revPBE gives Ta3S4 (P6_3/m, hexagonal) (remark: doubtful: it includes the strain energy of another functional's geometry) a formation energy of -0.92 eV/atom.

SevenNet-0 (machine-learned potential) predicts that indium gallium zinc oxide (R3m, rhombohedral) has a formation energy of -1.68 eV/atom.

PBE+U gives Sr3CoCrO6 (R-3c, rhombohedral) a formation energy of -2.58 eV/atom.

MACE-MPA-0 (machine-learned potential) predicts that La2Ni8GaCu (P-6m2) has a formation energy of -0.34 eV/atom.